Simulation summary

At the r²SCAN level, WGeO$_{4}$ (Pnna) ((001) biaxial strain, ε$_{∥}$ = +2%, ε$_{⊥}$ = 0) shows a mean electron mass of 1.57 m_e.
At the LDA level, intermetallic RhMn (Pm$\bar{3}$m) shows an elastic constant C12 of 184.1 GPa, an elastic constant C44 of 132.7 GPa, a largest spin moment on one atom of 3.185 μB, a Poisson's ratio (Hill average) of 0.308, a longitudinal speed of sound in a polycrystal of 5.972 km/s and a transverse speed of sound in a polycrystal of 3.146 km/s. In the lab, RhMn (tetragonal CuAu (L1_0) type, P4/mmm) shows an ordered moment of 2.3 μB (for Mn, 77 K, neutron diffraction).
At the LDA level, intermetallic NbCoNiAl (F$\bar{4}$3m) (remark: doubtful) shows a volume of 12.5 Å³/atom.
At the HSE06 level, indium gallium tin oxide (In$_{2}$Ga$_{2}$SnO$_{8}$) (C2/m) shows a calculated smallest direct gap of 3.213 eV.
At the v2-sregTM level, yttrium rhenium platinum silicide (Y$_{2}$RePt$_{3}$Si$_{4}$) (P$\bar{4}$m2) (+1.5% isotropic strain within the (001) plane) shows a density of states within about 0.2 eV of the Fermi level of 0.366 states/eV per atom.
According to HSE06, intermetallic TiRh$_{2}$Al$_{5}$ (Cm) (in the TiNi$_{2}$Al$_{5}$ lattice) has a calculated band gap of 0.00 eV.
At the LDA level, Ba2C3 (Pnnm) shows a mean electron mass of 0.86 m_e.
At the r²SCAN level, intermetallic TiNbCo$_{4}$ (P4$_{1}$22) (remark: doubtful) shows a density of 8.212 g/cm³, a mean distance to the nearest neighbour of 2.500 Å, a lattice constant a of 6.728 Å and a lattice constant c of 6.727 Å.
At the r²SCAN level, PdPtLiZn (I4/mmm) shows a bulk modulus of 132 GPa.
According to GGA-PBEsol, intermetallic Hf$_{2}$NbMo$_{3}$ (R$\bar{3}$m) (-2% isotropic strain within the (0001) plane) has a density of states within about 0.2 eV of the Fermi level of 0.599 states/eV per atom, an energy relative to the unstrained cell of 15.66 meV/atom and a mean in-plane stress, positive in tension of -6.885 GPa.
According to PET-OMAD-S (machine-learned potential), Sc3Rh2Pt (P4/mmm) has a shear modulus (Hill average) of 39.25 GPa, a Young's modulus (Hill average) of 107.7 GPa, an elastic constant C11 of 174.3 GPa, an elastic constant C12 of 117.8 GPa, an elastic constant C13 of 128.1 GPa and an elastic constant C33 of 159.4 GPa.
At the GGA-PBEsol level, intermetallic WTa$_{2}$Al$_{8}$ (C2/m) shows a density of states within about 0.4 eV of the Fermi level of 0.400 states/eV per atom.
At the revTPSS level, copper cadmium aluminum oxide (CuCdAlO$_{3}$) (Cm) shows a density of states within about 0.2 eV of the Fermi level of 0.288 states/eV per atom.
According to HSEsol, AgZn5 (I4/mcm) has a volume of 16.2 Å³/atom.
According to r²SCAN, intermetallic PtFe$_{4}$Ni$_{3}$ (C2) has a volume of 12.0 Å³/atom.
At the r²SCAN level, ZrCo$_{3}$Ge$_{2}$Si$_{2}$ (Pm) shows a density of states within about 0.2 eV of the Fermi level of 0.607 states/eV per atom.
According to r²SCAN, In$_{3}$Ga$_{2}$P$_{3}$Sb$_{2}$ (Imm2) (in the In$_{3}$Ga$_{2}$As$_{3}$Sb$_{2}$ lattice) has a mean distance to the nearest neighbour of 2.612 Å and a mean distance from the P site to its 4 nearest neighbours of 2.569 Å.
At the GGA-PBEsol level, monoclinic scandium oxide fluoride (+2% isotropic strain within the (001) plane) (remark: doubtful) shows a hole mass (harmonic mean over directions) of 1.544 m_e.
At the r²SCAN level, BaCu2O3 (Cmmm) (+0.5% biaxial strain in the (001) plane) shows a density of states within about 0.2 eV of the Fermi level of 0.297 states/eV per atom, an energy relative to the unstrained cell of 0.616 meV/atom and a mean in-plane stress, positive in tension of 1.577 GPa.
According to GGA-PBEsol, Sr2Zn4Ga3Sn (P-4m2) has a calculated band gap of 0.00 eV.
According to rVV10, carbon diselenide (CSe$_{2}$) (P4$_{2}$/mnm) (optimized under 0.5 GPa with P41212 as input) has a volume of 28.1 Å³/atom.
At the AM05 level, Cs$_{2}$MgCdAg$_{2}$S$_{4}$ (C222) (remark: doubtful: it includes the strain energy of another functional's geometry) shows an energy of formation of -0.90 eV/atom.
At the GGA-PBEsol level, TaNO (C2/m) ([100]–[010] shear strain: +1.5%) shows a mean electron mass of 1.17 m_e.
At the GGA-PBEsol level, GeSi$_{11}$ (P31m) shows a calculated smallest direct gap of 0.724 eV.